## WNiPt6 (I4/mmm)
r2SCAN results
enthalpy of formation: -0.18 eV per atom

## Pb4EuSb3O13 (Cm)
r2SCAN results
calculated VBM–CBM gap: 0.73 eV

## ZrRu2Si2 (I4/mmm)
r2SCAN results
4d-projected local density of states at the Fermi level per eV per zirconium atom: 0.47
4d-projected local density of states at the Fermi level per eV per ruthenium atom: 0.37
3p-projected local density of states at the Fermi level per eV per silicon atom: 0.10

## BaYCuTeSe2 (Cmcm)
r2SCAN+rVV10 results
remark: elastically unstable
44 component of the elastic stiffness tensor in Voigt notation: -17.9 GPa
55 component of the elastic stiffness tensor in Voigt notation: 26.9 GPa
66 component of the elastic stiffness tensor in Voigt notation: 37.4 GPa